Calculated properties

CH2 adsorbed on α-quartz SiO2(0001) with 9.7 geminal silanols per nm², coverage 0.70 per nm², intact; ωB97M-V//r²SCAN+rVV10 (remark: the same calculation in r2SCAN+rVV10 missed its lab check; at best metastable, as a reacted form is lower in r2SCAN+rVV10); E_ad (negative values indicate attraction to the surface) -1.02 eV